r2SCAN on HSE06 geometries gives a nearest-neighbor O_i–W_Hf pair in monoclinic hafnium oxide in P2_1/c (charge +1, spin 1/2, about C1 symmetry, nucleus: O with 2 O at 2.03 to 2.25 Å and 3 Hf at 2.11 to 2.36 Å, part of the defect and with the most spin) (remark: this charge is never the stable one; in a test radical the isotropic part was over 25% off the all-electron value) an isotropic hyperfine parameter a for ¹⁷O of -89.4 MHz and an electron–nuclear dipolar coupling constant T for ¹⁷O (A∥ = A_iso + 2T) of -91.4 MHz.